formula, case, functional, remark, bond length Ru-H [Å], shortest bond length Ru-Ru [Å], longest bond length Ru-Ru [Å]
0.25 ML O(hcp)/Ru(0001)-(2×2), "surface Ru atom (bonded to H and 9 Ru; 1.2 Å below the adsorbate-free surface's top heavy atom) beside the adsorbed product of the step N2H4 → NHNH2* + H* (N2H4 dissociates at a bond to H), adsorbed at a surface density of 0.99 × 10¹⁴ per cm²", r2SCAN+rVV10, the product may have lower forms, 1.85, 2.57, 2.74